Ba3Sr3TiO8 [C2/m] by DFT (r2SCAN) (remark: doubtful: two programs disagree under PBEsol) → mixing energy relative to Sr6TiO8 and Ba6TiO8 in the Fm-3m structure 28.40 meV/atom